{"compound": "sapphire (aluminium oxide)", "system": "complex formed by a substitutional Zr impurity at the Al site and a substitutional F impurity at the O site, charge +1, spin 1/2, about C1 symmetry, nucleus: O with 3 Al at 1.84 to 1.95 Å and 1 Zr at 2.08 Å, 2.08 Å from the atom with the most spin", "method": "r2SCAN on HSE06 geometries", "remark": "in a test radical the isotropic part was over 25% off the all-electron value", "a_iso(¹⁷O) [MHz]": -4.47, "A_dip(¹⁷O) (A∥ = A_iso + 2A_dip) [MHz]": -4.44}
{"compound": "MgO", "space_group": "Fm-3m", "system": "F on O's site next to a vacancy of Mg, charge +2, spin 3/2, about C2v symmetry, nucleus: O with 6 Mg at 2.08 to 2.14 Å, 2.93 Å from the atom with the most spin, mean of 4 alike", "method": "PBEsol on HSE06 geometries", "remark": "HSE06, which gave the structure, may spread the hole too far", "a_iso(¹⁷O) [MHz]": -0.40, "A_dip(¹⁷O) (A∥ = A_iso + 2A_dip) [MHz]": -1.96, "e²qQ/h for ¹⁷O [MHz]": -0.62, "net unpaired spin inside the atomic Voronoi polyhedron [electrons]": 0.041}